Computed values

At the HISS+SOC level, Sc8Pt4Cu2ZnCd (P2/m) (remark: doubtful: it includes the strain energy of another functional's geometry) shows an energy of mixing from Sc4Pt2CuZn and Sc4Pt2CuCd in the R-3m structure of 0.829 meV/atom.